DFT results

compound; symmetry; method; energy of formation [eV per atom]
GeMn2Pt; P4/mmm, tetragonal; AM05; -0.23
CuGeNi; Amm2, orthorhombic; AM05; -0.02